Computed values

TiN: the TiN(001) surface with 3 O added, structure b6d60f by our DFT code (PBEsol) → relative energy (starting structure = 0) -0.19 eV
HSi–O–SiH dimer structure (ε = −1%) by VASP (PBE, half hole) → Si 2p binding energy shift of the left atom 1.10 eV, Si 2p XPS shift of the right-hand atom 1.10 eV
BiI2O6Cl (C2, No. 5) by r²SCAN → electron effective mass 1.18 m_0
cubic Na2S by derived from our DFT code (HSE06), and from the study of self-trapping (r2SCAN, with the carrier's self-interaction removed) → computed Eg − STH level depth 2.12 eV